PET-OMat-S (machine-learned potential) gives Ca₂PdNiZn [Imm2] (biaxially strained by +1.5% in the (001) plane) an energy relative to the unstrained cell of 2.401 meV/atom and a mean in-plane stress, positive in tension of 1.259 GPa.

PET-MAD-S 1.6 (machine-learned potential) gives ScTiZr6Cu4 [I4mm] a formation energy of -0.12 eV/atom.

rVV10 gives B2Cl3I3 [P-6] a lowest optical phonon at the zone centre (negative if imaginary) of 34.02 cm⁻¹.

MEAM (force field) predicts that PdAl₂ [P-62m] has an elastic Debye temperature of 363.5 K.

hybrid DFT (HSE06) predicts that TaMo₂CN₂ [Cm] (remark: doubtful: it includes the strain energy of another functional's geometry) has a formation energy of -0.58 eV/atom.

rev-vdW-DF2 gives 1T-PdSe₂ [P-3m1] (uniaxially strained by +2% along [0001]) a lowest optical phonon at the zone centre (negative if imaginary) of 123.2 cm⁻¹.

hybrid DFT (HSE06) gives SiGe [P6₃mc] a lowest optical phonon at the zone centre (negative if imaginary) of 54.15 cm⁻¹.

DFT-PBEsol gives Ta₂AsP₃ [P1] a shear modulus (Hill average) of 115.1 GPa, a Young's modulus (Hill average) of 281.1 GPa, a highest zone-centre vibration of the computed cell of 397.6 cm⁻¹, an energy of mixing from TaAs2 and TaP2 in the C2/m structure of 10.22 meV/atom, a Poisson's ratio (Hill average) of 0.221 and a longitudinal speed of sound in a polycrystal of 5.948 km/s.

vdW-DF3-opt2 gives Ba₂Sr₂AsBiO [Imm2] a volume of 32.3 Å³/atom.

DFT (LDA) gives Ca₂AsPS₆ [R3] a hole mass (harmonic mean over directions) of 1.320 m_e, a shear modulus (Hill average) of 16.54 GPa, a Young's modulus (Hill average) of 41.95 GPa, a highest zone-centre vibration of the computed cell of 569.2 cm⁻¹, an energy of mixing from CaPS3 and CaAsS3 in the R-3 structure of 2.881 meV/atom and a Poisson's ratio (Hill average) of 0.268.

DFT-PBEsol predicts that rhombohedral ErOF has a volume of 12.7 Å³/atom.

r2SCAN+rVV10 gives BaNiSn₂Ge [I4mm] a formation energy of -0.52 eV/atom.

DFT-PBEsol predicts that Tl₃In₂Cl₂Br₃ [Cm] (biaxially strained by +2.4% in the (001) plane) has an energy relative to the unstrained cell of 2.647 meV/atom and a mean in-plane stress, positive in tension of 0.528 GPa.

r2SCAN+SOC predicts that Sn₃Cu₂In [P-6m2] (lattice parameters set to Ag₃Cu₂In values) has a density of states within about 0.2 eV of the Fermi level of 0.353 states/eV per atom.

hybrid DFT (HSE06) gives K₂YO₆I [Fm-3m] (biaxially strained by +1% in the (001) plane) a calculated band gap of 4.25 eV.

SOGGA predicts that Nb₂W₂CN₃ [Pmm2] has a density of states within about 0.2 eV of the Fermi level of 0.289 states/eV per atom.